First-principles data

Formula & Symmetry & Case & Theory & Remark & Result & lab value \\
\hline
Ba$_4$MgTe$_5$ & R$\bar{3}$m, no. 166 & - & GAM & - & calculated smallest direct gap 1.574 eV & - \\
BaGaBi & P3m1 & - & DFT (LDA) & doubtful: the gap is so narrow that the bands may be inverted & mean electron effective mass 0.33 electron masses & - \\
In$_4$AlP$_5$ & R3m, no. 160 & - & BLYP+D3(BJ) & - & formation energy -0.3 eV per atom & - \\
Ba$_2$PdPtGe$_6$ & Amm2, no. 38 & - & MACE-MPA-0 (machine-learned potential) & - & shear modulus (Hill average) 32.20 GPa; Young's modulus (Hill average) 83.55 GPa; Poisson's ratio (Hill average) 0.297; longitudinal speed of sound in a polycrystal 3.855 km/s; transverse speed of sound in a polycrystal 2.070 km/s; elastic Debye temperature 244.3 K & - \\
ZrNb & P4/nmm, no. 129 & - & DFT (r2SCAN) & - & calculated band gap 0.0 eV & - \\
PbGe$_3$Si & Imm2, no. 44 & - & hybrid DFT (HSE06) & - & formation energy 0.2 eV per atom & - \\
SrO$_2$ & C2/c, no. 15 & pressure: 7.5 GPa & DFT-PBEsol & - & longest distance from O to its first shell of neighbours 1.476 Å; change in volume -14.04 % & - \\
LiMgBO$_3$ & P$\bar{1}$, no. 2 & - & DFT-PBEsol & - & lowest optical phonon at the zone centre (negative if imaginary) 168.4 cm⁻¹; mean electronic relative permittivity 2.768; long-wavelength refractive index (mean over directions) 1.664 & - \\
B$_2$NP & I$\bar{4}$2d, no. 122 & - & PBEsol on HSE06 bands + SOC & - & electron mobility at 300 K (mean over directions) 684.1 cm²/(V s); electron mobility at 300 K (in the basal plane) 794.1 cm²/(V s); electron mobility at 300 K (along c) 464.0 cm²/(V s); electron mobility at 300 K (in the strained plane, on average) 794.1 cm²/(V s); electron mobility at 300 K (normal to the strained plane) 464.0 cm²/(V s); hole mobility at 300 K (mean over directions) 120.6 cm²/(V s) & - \\
Ca$_2$AuO$_2$Br & R$\bar{3}$m, no. 166 & - & hybrid DFT (HSE06) & - & volume 20 Å³ per atom & - \\
Ti$_6$InSn$_2$ & P$\bar{6}$2m, no. 189 & - & AM05 & - & volume 19 Å³ per atom & - \\
Sr2AuO2Br & R-3m & - & DFT-PBEsol & doubtful & hole mass (harmonic mean over directions) 5.801 m_e & - \\
Ca$_2$InSbO$_6$ & C2/m, no. 12 & +1.6% (100) biaxial strain, out-of-plane dimension fixed & r2SCAN+D3(BJ)-ATM & - & mean electronic relative permittivity 3.938; long-wavelength refractive index (mean over directions) 1.984 & - \\
CaZnGe & P4/nmm & - & r2SCAN-L & - & density of states within about 0.2 eV of the Fermi level 0.152 states/eV per atom & - \\
rutile SnO2 & P42/mnm & +1.5% biaxial strain in the (100) plane, other dimensions held & hybrid DFT (HSE06) & - & calculated smallest direct gap 2.547 eV; energy relative to the unstrained cell 8.356 meV/atom; mean in-plane stress, positive in tension 7.188 GPa & SnO2 (P42/mnm): band gap 3.6 eV (n-type) \\
VAu$_5$ & P2/m, no. 10 & +1.5% (001) biaxial strain, out-of-plane dimension fixed & PBEsol+DMFT & - & largest lasting moment of a d shell in the paramagnet 3.205 μB; largest instantaneous moment of a d shell 3.389 μB & - \\